Simulation summary

r2SCAN+D3(BJ) gives Sc substituting for Ti in TiSn3S2Se6 [P3m1] (1 in 4) (remark: doubtful) a ΔE_sub of -0.93 eV.

PET-OMat-S (machine-learned potential) predicts that Zn substituting for Ti in Ti3AlC [Pm-3m] (1 in 24) has a ΔE_sub of 1.96 eV.

r²SCAN predicts that Sb replacing Sn (site 3 of 3) in PdSn4 [C2/m, No. 12] (1-in-24 replacement) (remark: doubtful: it includes the strain energy of another functional's geometry) has a ΔE_sub of 0.15 eV.

r²SCAN predicts that Sn replacing Ge (4-fold site) in La2Au4GaGe3 [C222, No. 21] (1-in-9 replacement) has a ΔE_sub of -0.04 eV.

PBEsol+D3(BJ) gives Pb replacing Zn in stannite Cu2ZnGeS4 (1-in-4 replacement) (remark: doubtful: it includes the strain energy of another functional's geometry) a ΔE_sub of 1.92 eV.

HSE06+D3(BJ) gives Te replacing Se (site 1 of 3) in Nb2Mo2S5Se3 [P1, No. 1] (1-in-6 replacement) (remark: doubtful: the cell isn't fully relaxed) a ΔE_sub of 0.59 eV.

r2SCAN+D3(BJ) predicts that S replacing Se in P2Se [P21/m, No. 11] (1-in-8 replacement) has a ΔE_sub of -0.25 eV.

r²SCAN predicts that Bi replacing Se (site 1 of 2) in a sheet of Zr3S2Se4 (1-in-12 replacement) has a ΔE_sub of 2.99 eV.

SevenNet-0 (machine-learned potential) predicts that Sb replacing Bi in Bi6TeO12 [R-3, No. 148] (1-in-12 replacement) has a ΔE_sub of -0.09 eV.

LDA predicts that Hg substituting for Li in RbLiCrO4 [P63] (1 in 6) (remark: doubtful: it includes the strain energy of another functional's geometry) has a ΔE_sub of 4.75 eV.

PBEsol predicts that Cl replacing F in PdPbF6 [R-3, No. 148] (1-in-24 replacement) has a ΔE_sub of 1.39 eV.

HSE06 predicts that Sc replacing Nb (next to 2 Al, 6 Mo and 6 Nb) in Nb6Mo5Al [C2/m, No. 12] (1-in-12 replacement) has a ΔE_sub of 0.90 eV.

HSE06 gives F replacing O in CsZn2BO3Cl2 [R32, No. 155] (1-in-12 replacement) a ΔE_sub of 2.51 eV.

PBEsol predicts that Mn replacing Cr (site 2 of 2) in CrTiTaC3 [Cm, No. 8] (1-in-4 replacement) (remark: doubtful: the cells may differ in a second way, such as a distortion that only some of them made, so their differences needn't come from the stated change) has a ΔE_sub of 0.10 eV.

HSE06+D3(BJ) gives Nb replacing Hf in Hf3TiS8 [R-3m, No. 166] (1-in-12 replacement) (remark: doubtful) a ΔE_sub of 2.53 eV.

LDA gives Ta replacing Hf in HfNbZn2 [P4/mmm, No. 123] (1-in-8 replacement) (remark: doubtful: it includes the strain energy of another functional's geometry) a ΔE_sub of 0.41 eV.